Calculated properties

DFT (r2SCAN) run on MgCu2HfTe4 [I-42m], -3% biaxial strain in the (001) plane (remark: doubtful) finished: mean electronic dielectric constant ε∞ = 8.920, directionally averaged long-wavelength refractive index = 2.987
r²SCAN+D3(BJ)-ATM run on CsVOBrCl3 [P1, triclinic] (remark: doubtful) finished: mean electronic dielectric constant ε∞ = 3.269, directionally averaged long-wavelength refractive index = 1.808
DFT-PBEsol run on FrRb2Ag3As2 [R-3m] (remark: doubtful) finished: mean electronic dielectric constant ε∞ = 8.052, directionally averaged long-wavelength refractive index = 2.837
DFT-PBEsol run on BiSbV2O8 [P2, monoclinic], (100) in-plane biaxial strain of +4.5% finished: mean electronic dielectric constant ε∞ = 4.389, directionally averaged long-wavelength refractive index = 2.095
DFT (r2SCAN) run on ordered CaHg0.5Zn0.5Te2 [R3m, rhombohedral] (remark: doubtful) finished: mean electronic dielectric constant ε∞ = 6.610, directionally averaged long-wavelength refractive index = 2.571
DFT (r2SCAN) run on indium aluminum nitride InAl2N3 [P3m1, trigonal], (10-10) in-plane biaxial strain of +1.5% (remark: doubtful) finished: mean electronic dielectric constant ε∞ = 5.228, directionally averaged long-wavelength refractive index = 2.287
DFT-PBEsol run on rubidium calcium lead oxide Rb2CaPbO4 [P2/m, monoclinic] (remark: doubtful) finished: mean electronic dielectric constant ε∞ = 4.375, directionally averaged long-wavelength refractive index = 2.092
EV93 run on Ag2ZnSiS2Se2 [Fmm2, orthorhombic] (remark: doubtful) finished: mean electronic dielectric constant ε∞ = 6.379, directionally averaged long-wavelength refractive index = 2.526
DFT-PBEsol run on tin carbide SnC [P3m1, trigonal], (0001) in-plane biaxial strain of +1.6% (remark: doubtful) finished: mean electronic dielectric constant ε∞ = 10.57, directionally averaged long-wavelength refractive index = 3.251
DFT (r2SCAN) run on thallium vanadium sulfide Tl3VS4 [I-43m, cubic] finished: mean electronic dielectric constant ε∞ = 7.089, directionally averaged long-wavelength refractive index = 2.663, extraordinary minus ordinary refractive index = 0.000
r²SCAN+D3(BJ)-ATM run on ordered Mg0.5Cd0.25Zn0.25Se0.75S0.25 [Amm2, orthorhombic] finished: mean electronic dielectric constant ε∞ = 5.035, directionally averaged long-wavelength refractive index = 2.244
DFT (r2SCAN) run on Li2SnGeBr6 [R3] (remark: doubtful: this method may have relaxed the cell to another structure than the given one) finished: mean electronic dielectric constant ε∞ = 3.835
DFT (r2SCAN) run on BaSrScNbO6 [Cm, monoclinic], +1% equibiaxial strain in (001), other strain components zero finished: mean electronic dielectric constant ε∞ = 4.630, directionally averaged long-wavelength refractive index = 2.152
DFT (r2SCAN) run on ordered KAgCdSe1.5S0.5 [P1, triclinic] finished: mean electronic dielectric constant ε∞ = 4.792, directionally averaged long-wavelength refractive index = 2.189
r²SCAN+D3(BJ) run on BiSb3S4Te2 [Cm, monoclinic] (remark: doubtful) finished: mean electronic dielectric constant ε∞ = 17.85, directionally averaged long-wavelength refractive index = 4.225
DFT-PBEsol run on Ba2SrPbS4 [P2/m] finished: mean electronic dielectric constant ε∞ = 6.188, directionally averaged long-wavelength refractive index = 2.487